{"compound": "Cd2 Fe2 In1 Nd12", "space_group": "I4/mmm", "method": "DFT-PBE", "formation energy per atom [eV per atom]": -0.10}